DFT results

crystal  symmetry  system  theory  remark  result
Li6CuB4O10  P1  neutral O vacancy (site 4 of 10), 42-atom cell  GGA-PBEsol  -  average outward displacement of the defect's nearest neighbors -0.752 Å; greatest distance moved by any host atom 1.707 Å
AgCu2 (11-20) surface  P3112  8.4 Å film  HSEsol  -  calculated VBM–CBM gap 0.00 eV
SrCl4  P-1  -  GGA-PBEsol  doubtful  conduction-band effective mass 1.32 m0
GaB4As3PSb  P1  -  optPBE-vdW  doubtful: it includes the strain energy of another functional's geometry  E_mix (ref. GaB4P4Sb and GaB4As4Sb, both I-4) 2.009 meV/atom
Cs3F2Cl (10-10) surface  P-3m1  3.8 Å film  HSE  -  calculated VBM–CBM gap 5.35 eV
Mg3Ga  P-6m2  -  r²SCAN  -  N(E) within ~0.2 eV of EF 0.347 states/eV per atom
TaNb5Co4Cu2  I4/mmm  -  r²SCAN  -  density 9.842 g/cm^3; average nearest-neighbour interatomic distance 2.663 Å; unit-cell parameter a 3.896 Å; length of lattice vector c 22.42 Å; mean separation ⟨d⟩ between tantalum and its 12 closest neighbors 2.695 Å; mean separation ⟨d⟩ between niobium and its 12 closest neighbors 2.723 Å
2H-NbTe2  P63/mmc  neutral Te interstitial, 24-atom cell, Te-rich  r²SCAN+rVV10  doubtful: it includes the strain energy of another functional's geometry  formation energy E_f 2.13 eV